First-principles data

Compound & Case & Theory & Remark & Result \\
\hline
elementary step CHC(O)CHC(O)O* + * → CC(O)CHC(O)O* + H* on Pt(111) & - & harmonic transition-state theory on rev-vdW-DF2 & this method missed its lab check on barriers & log10 of the forward rate constant in s⁻¹ (200 °C) 4.8; log10 of the forward rate constant in s⁻¹ (300 °C) 6.2; log10 of the forward rate constant in s⁻¹ (400 °C) 7.3; log10 of the backward rate constant in s⁻¹ (300 °C, per site at unit coverages) 5.2 \\
a-GaZnO (Ga:Zn = 2:1) & O atom (bonded to 1 Ga and 2 Zn; 2.82 Å from the defect) (the lower in coupling of 2 such) at an O vacancy holding two H (charge 0; as two H on metals; the missing O was bonded to 2 Ga and 1 Zn; nearest metals Ga at 2.0 Å, Zn at 2.0 Å, Ga at 2.3 Å, Ga at 3.2 Å and Ga at 3.2 Å) & HSE06 on r2SCAN geometries & such values missed their lab check; a learned potential made the glass & quadrupole coupling C_Q of ¹⁷O 5.50 MHz \\
Rh_i in amorphous Ta$_2$O$_5$ & charge q = +2, average of all cells & PBEsol on r2SCAN geometries & not checked against measurements; a learned potential made the glass & barrier to migrate 10 Å from its lowest site 1.86 eV \\
gas-phase abstraction reaction between Ir(Me-amd)(CO)$_2$ and OH producing Ir(CH$_3$NC(CH$_3$)NCH$_2$)(CO)$_2$ plus H$_2$O & Me-amd: N,N'-dimethylacetamidinate & PBE0-D3(BJ)//ωB97X-D3(BJ) & the same calculation in ωB97M-V missed its lab check on transition metals' reaction enthalpies & reaction enthalpy at 298 K -124.8 kJ/mol \\